GFN1-xTB (tight binding) run on orthorhombic CSi3 (Pmma) finished: volume = 16.5 Å³/atom
r2SCAN run on tetragonal AgTi2 (I4/mmm), at the lattice parameters of Zr2Ag (remark: without LO-TO splitting) finished: highest zone-center phonon frequency = 224 cm-1
EAM (force field) run on monoclinic Au7Cu3 (C2) (remark: without LO-TO splitting) finished: highest zone-center phonon frequency = 196 cm-1
PBE run on monoclinic BaBiO3 (C2/m), +3% (100) biaxial strain, out-of-plane dimension fixed finished: energy relative to the unstrained cell = 21.98 meV/atom, mean in-plane stress, positive in tension = 6.544 GPa
PBEsol run on orthorhombic O5RuW (Amm2) finished: bulk modulus = 219 GPa
PBEsol run on rhombohedral AlInO3 (R3) finished: lattice constant a = 5.092 Å, lattice constant c = 14.98 Å, density = 5.621 g/cm³, mean distance to the nearest neighbour = 1.950 Å, shortest distance from Al to its first shell of neighbours = 1.883 Å, longest distance from Al to its first shell of neighbours = 2.002 Å
LDA run on S2V, nanosheet, in-plane uniaxial ε = +1.5%, ⊥ shortest lattice translation finished: net magnetic moment = 0.18 μB/atom
MACE-MPA-0 (machine-learned potential) run on monoclinic Ca3O9SnTi2 (Cm) finished: volume = 13.5 Å³/atom